Simulation summary

- borophosphosilicate glass (BPSG) with 3 B and 2 P atoms per 14 Si atoms (Si28B6P4O75 cell), reaction B-O + H2O → B-OH + H-O of one molecule with one B-O bond, at one 1.36 Å bond picked for a low product, with the attacked B bonded to 3 O, and the leaving O to 1 B and 1 Si at an angle of 149° to the bond, at the transition state: r2SCAN+rVV10 (remark: the glass is a bond-switching model) imaginary-mode wavenumber with the rest of the host held rigid 1098 cm⁻¹, distance of the departing oxygen atom from the attacked boron atom 1.63 Å, r(B_attacked–O_molecule) 1.55 Å, separation between the incoming molecule's O and the transferred H 1.23 Å, O(leaving)–H(transferred) distance 1.21 Å
- phosphosilicate glass with one P to eight Si (modelled as Si32P4O74), reaction P=O + HF → P(F)-OH of one molecule with one P=O bond, at one 1.45 Å bond picked as typical, with the attacked P bonded to O at 1.45, O at 1.57, O at 1.57 and O at 1.58 Å, and the double bond's O to 1 P, at the transition state: r2SCAN+rVV10 (remark: the glass is a bond-switching model) imaginary-mode wavenumber with the rest of the host held rigid 404 cm⁻¹, distance from the attacked P to the double bond's O 1.54 Å, r(P_attacked–F_molecule) 2.14 Å, separation between the incoming molecule's F and the transferred H 1.42 Å, distance from the double bond's O to the transferred H 1.05 Å
- a-SiCN:H with 39 at.% H (modeled as Si36N22C28H54), reaction Si-H + CH3OH → Si-OCH3 + H2 of one molecule with one Si-H bond, at one 1.49 Å bond picked for a low product, with the attacked Si bonded to 1 H, 1 N and 2 C, and the leaving H to 1 Si, at the transition state: r2SCAN+rVV10 (remark: the glass is a bond-switching model) imaginary-mode wavenumber with the rest of the host held rigid 598 cm⁻¹, distance of the departing hydrogen atom from the attacked silicon atom 1.70 Å, r(Si_attacked–O_molecule) 1.95 Å, separation between the incoming molecule's O and the transferred H 1.07 Å, H(leaving)–H(transferred) distance 1.23 Å
- amorphous SiBCN containing 8 atomic percent hydrogen (modeled as Si28B24N54C8H10), reaction B-C + H2 → B-H + H-C of one molecule with one B-C bond, at one 1.57 Å bond picked as typical, with the attacked B bonded to 2 N and 1 C, and the leaving C to 2 B and 2 Si at angles of 108°, 113° and 114° to the bond, at the transition state: r2SCAN+rVV10 (remark: the glass is a bond-switching model; other bonds change too) imaginary-mode wavenumber with the rest of the host held rigid 1123 cm⁻¹, distance of the departing carbon atom from the attacked boron atom 1.96 Å, d(B–H) between the attacked atom and the attacking atom from the molecule 1.29 Å, H–H separation between the attacking and transferring atoms of the molecule 1.05 Å, C(leaving)–H(transferred) distance 1.46 Å
- As2Se3 in the amorphous state, reaction As-Se + H2O → As-OH + H-Se of one molecule with one As-Se bond, at the top of the reaction barrier for one typical 2.5 Å bond, first shell of attacked As: 3 Se, of departing Se: 2 As, starting angle at Se 88°: r2SCAN+rVV10 (remark: a learned potential made the glass; the attacked bond doesn't fully break) imaginary-mode wavenumber with the rest of the host held rigid 915 cm⁻¹, distance of the departing selenium atom from the attacked arsenic atom 2.85 Å, r(As_attacked–O_molecule) 1.92 Å, separation between the incoming molecule's O and the transferred H 1.37 Å, Se(leaving)–H(transferred) distance 1.68 Å
- hydrogenated amorphous silicon, with 10% H (modelled as H12Si108), reaction Si-Si + H2 → Si-H + H-Si of one molecule with one Si-Si bond, at one 2.37 Å bond picked for a low transition state, with the attacked Si bonded to 4 Si, and the leaving Si to 4 Si at angles of 84°, 121° and 131° to the bond, at the transition state: r2SCAN+rVV10 (remark: a learned potential made the glass; other bonds change too; the highest of 2 saddles; a higher saddle may lie on the way) imaginary-mode wavenumber with the rest of the host held rigid 71 cm⁻¹, interatomic distance between the attacked and leaving silicon atoms 2.40 Å, d(Si–H) between the attacked atom and the attacking atom from the molecule 1.70 Å, H–H separation between the attacking and transferring atoms of the molecule 0.98 Å, Si(leaving)–H(transferred) distance 3.02 Å
- borosilicate glass with four B to 15 Si (modelled as Si30B8O72), reaction B-O + NH3 → B-NH2 + H-O of one molecule with one B-O bond, at one 1.37 Å bond picked for a low product, with the attacked B bonded to 3 O, and the leaving O to 2 B at an angle of 130° to the bond, at the transition state: r2SCAN+rVV10 (remark: the glass is a bond-switching model) imaginary-mode wavenumber with the rest of the host held rigid 623 cm⁻¹, distance of the departing oxygen atom from the attacked boron atom 2.17 Å, r(B_attacked–N_molecule) 1.54 Å, separation between the incoming molecule's N and the transferred H 1.15 Å, O(leaving)–H(transferred) distance 1.38 Å
- non-crystalline SiOₓ of composition x = 1.5 (Si44O66 cell), reaction Si-Si + NH3 → Si-NH2 + H-Si of one molecule with one Si-Si bond, at one 2.29 Å bond picked as typical, with the attacked Si bonded to 2 O and 2 Si, and the leaving Si to 1 O and 3 Si at angles of 101°, 104° and 110° to the bond, at the transition state: r2SCAN+rVV10 (remark: the glass is a bond-switching model; other bonds change too) imaginary-mode wavenumber with the rest of the host held rigid 494 cm⁻¹, interatomic distance between the attacked and leaving silicon atoms 2.59 Å, r(Si_attacked–N_molecule) 2.62 Å, separation between the incoming molecule's N and the transferred H 1.81 Å, Si(leaving)–H(transferred) distance 1.68 Å
- Si3N4 in the amorphous state, reaction Si-N + H2 → Si-H + H-N of one molecule with one Si-N bond, at one 1.66 Å bond picked for a low transition state and for a low product, with the attacked Si bonded to 4 N, and the leaving N to 2 Si at an angle of 113° to the bond, at the transition state: r2SCAN+rVV10 (remark: a learned potential made the glass; the attacked bond doesn't fully break) imaginary-mode wavenumber with the rest of the host held rigid 293 cm⁻¹, distance of the departing nitrogen atom from the attacked silicon atom 1.70 Å, d(Si–H) between the attacked atom and the attacking atom from the molecule 2.19 Å, H–H separation between the attacking and transferring atoms of the molecule 0.87 Å, N(leaving)–H(transferred) distance 1.41 Å
- Al2O3 in the amorphous state, reaction Al-O + H2 → Al-H + H-O of one molecule with one Al-O bond, saddle-point configuration, one Al–O bond (1.72 Å) picked for low saddle-point energy, attacked Al bound to 4 O, leaving O shared by 3 Al, angles of 127° and 148° with this bond: r2SCAN+rVV10 (remark: a learned potential made the glass; other bonds change too; the attacked bond doesn't fully break; a higher saddle may lie on the way) imaginary-mode wavenumber with the rest of the host held rigid 267 cm⁻¹, distance of the departing oxygen atom from the attacked aluminum atom 1.71 Å, d(Al–H) between the attacked atom and the attacking atom from the molecule 2.46 Å, H–H separation between the attacking and transferring atoms of the molecule 1.10 Å, O(leaving)–H(transferred) distance 1.15 Å
- amorphous LaAlO3, reaction La-O + H2O → La-OH + H-O of one molecule with one La-O bond, at one 2.48 Å bond picked as typical, with the attacked La bonded to 8 O, and the leaving O to 4 La at angles of 94°, 98° and 147° to the bond, at the transition state: r2SCAN+rVV10 (remark: a learned potential made the glass; other bonds change too; the attacked bond doesn't fully break) imaginary-mode wavenumber with the rest of the host held rigid 379 cm⁻¹, distance of the departing oxygen atom from the attacked lanthanum atom 2.67 Å, r(La_attacked–O_molecule) 2.67 Å, separation between the incoming molecule's O and the transferred H 1.12 Å, O(leaving)–H(transferred) distance 1.35 Å
- organosilicate glass (SiCOH) with one methyl group to each Si (modelled as Si22C22O33H66), reaction Si-CH3 + NH3 → Si-NH2 + CH4 of one molecule with one Si-CH3 bond, at one 1.84 Å bond picked for a low transition state, with the attacked Si bonded to 3 O and 1 C, and the leaving C to 3 H and 1 Si at angles of 111°, 111° and 112° to the bond, at the transition state: r2SCAN+rVV10 (remark: the glass is a bond-switching model) imaginary-mode wavenumber with the rest of the host held rigid 1142 cm⁻¹, distance of the departing carbon atom from the attacked silicon atom 2.40 Å, r(Si_attacked–N_molecule) 1.84 Å, separation between the incoming molecule's N and the transferred H 1.18 Å, C(leaving)–H(transferred) distance 1.56 Å
- Si2N2O in the amorphous state, reaction Si-O + NH3 → Si-NH2 + H-O of one molecule with one Si-O bond, at the saddle point, single site chosen for low TS energy (bond length 1.63 Å, attacked Si bound to 3 O and 1 N, leaving O bound to 2 Si at 120° to the reacting bond): r2SCAN+rVV10 (remark: a learned potential made the glass; the attacked bond doesn't fully break) imaginary-mode wavenumber with the rest of the host held rigid 931 cm⁻¹, distance of the departing oxygen atom from the attacked silicon atom 1.94 Å, r(Si_attacked–N_molecule) 1.81 Å, separation between the incoming molecule's N and the transferred H 1.37 Å, O(leaving)–H(transferred) distance 1.14 Å
- Si27C18O45H54 model of porous organosilicate glass (SiCOH) with two methyls for every three silicon atoms, reaction Si-CH3 + H2 → Si-H + CH4 of one molecule with one Si-CH3 bond, at the saddle point for one representative bond, initial d(Si–C) = 1.84 Å, attacked Si bound to 3 O + 1 C, leaving C to 3 H + 1 Si, initial angles to the bond at C = 111°, 111°, 112°: r2SCAN+rVV10 (remark: the glass is a bond-switching model; other bonds change too) imaginary-mode wavenumber with the rest of the host held rigid 1264 cm⁻¹, distance of the departing carbon atom from the attacked silicon atom 2.19 Å, d(Si–H) between the attacked atom and the attacking atom from the molecule 1.69 Å, H–H separation between the attacking and transferring atoms of the molecule 1.13 Å, C(leaving)–H(transferred) distance 1.36 Å
- SiCO glass without hydrogen (carbon content 9 at.%, represented by Si42C10O64), reaction Si-O + NH3 → Si-NH2 + H-O of one molecule with one Si-O bond, in the transition-state structure for one 1.67 Å bond of the attacked SiO4 unit, selected for a low-energy TS, the leaving O bridging 2 Si at an angle of 158°: r2SCAN+rVV10 (remark: the glass is a bond-switching model) imaginary-mode wavenumber with the rest of the host held rigid 70 cm⁻¹, distance of the departing oxygen atom from the attacked silicon atom 2.43 Å, r(Si_attacked–N_molecule) 1.85 Å, separation between the incoming molecule's N and the transferred H 1.05 Å, O(leaving)–H(transferred) distance 1.68 Å
- amorphous MgSiO3, reaction Si-O + NH3 → Si-NH2 + H-O of one molecule with one Si-O bond, at one 1.56 Å bond picked for a low transition state and for a low product, with the attacked Si bonded to 4 O, and the leaving O to 1 Si and 1 Mg at an angle of 135° to the bond, at the transition state: r2SCAN+rVV10 (remark: a learned potential made the glass; other bonds change too; the attacked bond doesn't fully break; a higher saddle may lie on the way) imaginary-mode wavenumber with the rest of the host held rigid 225 cm⁻¹, distance of the departing oxygen atom from the attacked silicon atom 1.69 Å, r(Si_attacked–N_molecule) 2.23 Å, separation between the incoming molecule's N and the transferred H 1.87 Å, O(leaving)–H(transferred) distance 0.98 Å